First-principles data

crystal  symmetry  system  theory  calculated bandgap [eV]
SnZn₃Te₄  #121  -  SCAN0  1.46
BeRb₂Cs₂AsP  #160  -  RS-DDH  2.02
Pb₃SnS₃Se  #160  -  HISS  0.63
Si5C3  I-42m  +3% uniaxial strain along [001]  Hartree-Fock  6.75